Calculated properties

When CsCuPaS4 (P21/m) is calculated with HSE, the calculated band-gap energy (incl. SOC) is 0.00 eV.
We ran r2SCAN+rVV10 on PbTe3 (P4/nmm, no. 129) and found that its calculated band-gap energy (incl. SOC) is 0.00 eV.
When ordered ScTe0.5Se0.5 (P63/mmc, no. 194) is calculated with HSE, the calculated band-gap energy (incl. SOC) is 0.00 eV.
We ran r²SCAN on V12IrSi3 (Pmmm, no. 47) and found that its calculated band-gap energy (incl. SOC) is 0.00 eV.
When Ba3TaP4 (Pnma, no. 62) is calculated with r2SCAN+rVV10, the calculated band-gap energy (incl. SOC) is 0.00 eV.
We ran HSE on SrAl2B28 (P1, no. 1) and found that its calculated band-gap energy (incl. SOC) is 1.43 eV.
We ran r²SCAN on Hf3MnRu4 (P4/mmm, no. 123) and found that its calculated band-gap energy (incl. SOC) is 0.00 eV.
We ran r2SCAN+rVV10 on TlSnGe2Br8 (P-1, no. 2) and found that its calculated band-gap energy (incl. SOC) is 0.00 eV.